Task: estimate the r²SCAN with half a core hole result for an O atom (neighbours Ga at 1.84 Å (which has 5 O), Ga at 1.85 Å (4 O), Zn at 1.91 Å (4 O)) in amorphous InGaZnO<sub>4</sub> (defect-free, quenched sample 7, 1 eV broadening, energy scale calibrated to ZnO's measured peak) (remark: such values missed their lab check; a learned potential made the glass).
Answer: E<sub>onset</sub> (O K-edge, σ = 0.25 Mb) 533.19 eV, center of mass of the O K-edge XAS spectrum between 528 and 548 eV 539.18 eV, O K-edge XAS peak position (1st of 2 peaks) 536.3 eV and O K-edge photoabsorption peak location (no. 2 of 2) 538.1 eV